First-principles data

compound & system & theory & remark & number of contacts from film O to electrode W, normalized by interface area [per nm²] & shortest distance from a film oxygen atom to an electrode tungsten atom [Å] & mean contact distance d(O_film–W_electrode) [Å] & number of contacts from film Zr to electrode W, normalized by interface area [per nm²] & shortest distance from a film zirconium atom to an electrode tungsten atom [Å] & mean contact distance d(Zr_film–W_electrode) [Å] \\
\hline
a shorted capacitor of polar (Pca21) Hf0.5Zr0.5O2 (001) between W(110) electrodes & 8 cation planes thick, ordered alloy, bcc W strained to fit the film, abrupt single-domain model, polarization counted from cubic fluorite, with Y in place of all the outermost cations and 1/2 O removed for each outermost cation at its top interface, polarized toward the top interface, at the interface that the polarization points away from & r²SCAN+rVV10 & not checked against measurements & 18.9 & 2.08 & 2.18 & 13.9 & 2.91 & 3.39 \\